Simulation summary

| compound | space group | system | functional | result |
|---|---|---|---|---|
| C4HgMnN4S4 | P1, triclinic | neutral C on the N site, 28-atom cell, from the pure elements | PET-OMat-S+D3(BJ) (machine-learned potential) | energy of formation 2.87 eV |
| La4HfAs5 | I4 | (100) surface, 4.7 Å film | HISS | workfunction 3.14 eV |
| F6GaNb | P312, trigonal | Ta atom occupying a Nb lattice site, 1 in 6 | r2SCAN meta-GGA | computed largest energy gap near the Fermi level 3.368 eV; computed E_gap (HOMO-LUMO) 3.368 eV |
| BaHfS3 (10-10) surface | R-3c, rhombohedral | 6.1 Å film | PET-MAD-S 1.6 (machine-learned potential) | surface energy per unit area 0.76 J m⁻² |